Computed values

Crystal & Symmetry & Case & Theory & Remark & Magnetic moment per atom [μ_B/atom] \\
\hline
Cr2I3Br3 & - & sheet & DFT (LDA) & - & 0.75 \\
tetragonal MgTiCu$_{2}$ & P4/mmm & - & AM05 & - & 0.10 \\
orthorhombic WTi$_{3}$O$_{8}$ & C222 & - & DFT (PBEsol) & - & 0.10 \\
cubic Cs$_{2}$NaFeF$_{6}$ & Fm$\bar{3}$m & - & DFT (PBE) & - & 0.50 \\
RuFe & - & (110) slab, about 8 Å thick, with Rh for the outermost Ru & DFT (LDA) & - & 1.64 \\
orthorhombic Fe$_{3}$NiB$_{2}$ (110) surface & Fmm2 & 5.4 Å film & DFT (PBEsol) & - & 1.14 \\
monoclinic chromium(II) fluoride (001) surface & P2$_{1}$/c & 11.8 Å film & DFT (PBEsol) & - & 1.33 \\
hexagonal Y$_{3}$Fe$_{2}$ & P6$_{3}$/m & - & DFT (PBEsol) & doubtful & 0.11 \\